Simulation summary

At the PBEsol+D3(BJ) level, ordered Mg0.75Cd0.25S0.25Te0.75 (space group No. 160) shows an electron effective mass m* of 0.17 m0. According to DFT-PBEsol, ScGaBi2S6 (space group No. 6) has an electron effective mass m* of 0.44 m0. At the DFT-PBEsol level, ZnGa4As4S (space group R3m) shows an electron effective mass m* of 0.04 m0. According to DFT-PBEsol, BiSbO4 (space group P1) has an electron effective mass m* of 0.88 m0. At the DFT (r2SCAN) level, BaSnSSe (space group No. 25) shows an electron effective mass m* of 0.45 m0. At the DFT (r2SCAN) level, SrWS4 (space group No. 88) shows an electron effective mass m* of 0.91 m0. At the DFT-PBEsol level, RbK4CuO2S (space group No. 123) shows an electron effective mass m* of 0.62 m0. At the DFT (r2SCAN) level, CsYS2O8 (space group No. 164) shows an electron effective mass m* of 0.88 m0. At the TASK level, RbAuH2 (space group No. 166) shows an electron effective mass m* of 0.63 m0. At the rMGGAC level, SbSeO (space group No. 139) (remark: doubtful: the gap is so narrow that the bands may be inverted) shows an electron effective mass m* of 0.29 m0. At the AM05 level, BaSr2CaSe4 (space group P2/m) (remark: doubtful) shows an electron effective mass m* of 0.39 m0. At the DFT (r2SCAN) level, NaGaGe (space group P63/mmc) shows an electron effective mass m* of 0.40 m0. According to hybrid DFT (HSE06), CdAlAsS (space group No. 160) has an electron effective mass m* of 0.16 m0. At the r2SCAN+SOC level, Tl2ZnGeS4 (space group I-42m) shows an electron effective mass m* of 0.33 m0. According to MS1, Cd2MgS2Te (space group No. 156) has an electron effective mass m* of 0.17 m0. At the DFT-PBEsol level, Al3PAsSb (space group No. 8) shows an electron effective mass m* of 0.32 m0.